First-principles data

Crystal, Space group, Case, Functional, Mean of the two principal surface stresses (tension positive) [N/m]
BaAu5(0001) surface, No. 191, half a plane of Au termination above BaAu2, r²SCAN, 1.4
Y5Si4, P21/c, "(100) surface, ending in Si over Y and Y", r²SCAN, 0.5
NiPd4Al(010) surface, No. 65, 2 Pd termination above NiAl, r²SCAN, 1.9
Y5Nb2O12(11-2) surface, No. 12, "O termination above NbO4, O and 2 Y", r²SCAN, 1.7
LaAuAl(100) surface, No. 62, La termination above Al, r²SCAN, 0.6
Ba2RhO4, I4/mmm, "(101) surface, ending in half a plane of O over Ba", r²SCAN, 1.6
IOF3(010) surface, No. 19, "F termination above F, I and O", r²SCAN+rVV10, 0.1
La3Ga(100) surface, No. 221, half a plane of La termination above LaGa, r²SCAN, 1.1
BaAu2GeTe4(010) surface, No. 23, 2 Te termination above BaAu2Ge, r²SCAN+rVV10, 0.6
Sr2CaMg, P4mm, "(100) surface, ending in half a plane of SrCa over SrMg", r²SCAN, 0.2
Sb2Te3(10-1) surface, No. 12, Te termination above Sb, r²SCAN+rVV10, 0.1
Ni2FeO4(111) surface, No. 227, half a plane of Ni termination above Fe, r²SCAN, -0.4